Computed values

* L10 NiMn (P4/mmm): GGA-PBE net spin moment 2.19 μB per atom
* Mn<sub>6</sub>IrFeN<sub>2</sub> (Fm-3m), -1.2% biaxial strain in the (001) plane: PW91 net spin moment 0.47 μB per atom
* Li2ZnV3O8 (P31c): PBE+U net spin moment 0.21 μB per atom
* La<sub>2</sub>NiAlO<sub>6</sub> (C2/m): optB88-vdW net spin moment 0.10 μB per atom